First-principles data

CaLa8Ru4 (C2/m) was studied in r2SCAN, where its main component Vzz of the EFG tensor at Ca equals 0.72 ×10²¹ V/m², its ηQ(Ca) equals 0.73, its size of the Ca NMR quadrupolar coupling CQ equals 0.707 MHz and its max. NQR freq. (Ca) equals 0.143 MHz.
C3N (Cmmm, #65) was studied in r2SCAN+rVV10, where its main component Vzz of the EFG tensor at N equals -11.5 ×10²¹ V/m², its ηQ(N) equals 0.01, its size of the N NMR quadrupolar coupling CQ equals 5.67 MHz and its max. NQR freq. (N) equals 4.27 MHz.